Calculated properties

According to r²SCAN+D3(BJ)-ATM, Ir6Cu6Al11Ga (Cm) (far pair) (remark: doubtful: the cells may differ in a second way, such as a distortion that only some of them made, so their differences needn't come from the stated change) has an E(pair) − E(isolated defects) of 0.008 eV.
At the r²SCAN+rVV10 level, Fe₂Zn₂₅Se₂₇ (No. 160) (distant dopant pair) (remark: doubtful: it includes the strain energy of another functional's geometry) shows an E(pair) − E(isolated defects) of -0.030 eV.
According to r²SCAN+rVV10, Rh₅NiMg₅P (No. 1) (distant dopant pair) (remark: doubtful: the reference from which the result counts may be unsound) has an E(pair) − E(isolated defects) of 0.101 eV.
At the PBEsol level, ReNb₈N₉ (No. 8) (pair in the close arrangement) (remark: doubtful) shows an E(pair) − E(isolated defects) of 0.518 eV.
At the PBEsol level, Ag4Te11SI4 (P1) (middle pair) (remark: doubtful: it relaxed to a cell whose proportions differ from the given one's by over 8%) shows an E(pair) − E(isolated defects) of -0.019 eV.
At the HSE06 level, Pt₅CoSc₃La₆ (No. 6) (intermediate pair) (remark: doubtful: it includes the strain energy of another functional's geometry) shows an E(pair) − E(isolated defects) of -0.119 eV.
At the HSE06 level, NiTa₈B₆ (No. 38) (pair in the close arrangement) (remark: doubtful: it includes the strain energy of another functional's geometry) shows an E(pair) − E(isolated defects) of -0.663 eV.
At the SevenNet-0 (machine-learned potential) level, NaCd7O8 (P4/mmm) (far pair) shows an E(pair) − E(isolated defects) of 0.849 eV.
At the HSEsol level, Mn4LiCo7Si4 (Amm2) (middle pair) (remark: doubtful: it includes the strain energy of another functional's geometry) shows an E(pair) − E(isolated defects) of 0.273 eV.
At the LDA level, YMg7C8N16 (C2/m) (middle pair) (remark: doubtful: it includes the strain energy of another functional's geometry) shows an E(pair) − E(isolated defects) of -1.558 eV.
According to HSE06, Zr4Ni7PdSb4 (Pm) (middle pair) (remark: doubtful: it includes the strain energy of another functional's geometry) has an E(pair) − E(isolated defects) of -0.036 eV.
According to HSE06, Al₁₉MgMo₄ (No. 1) (pair in the close arrangement) (remark: doubtful: it includes the strain energy of another functional's geometry) has an E(pair) − E(isolated defects) of 0.202 eV.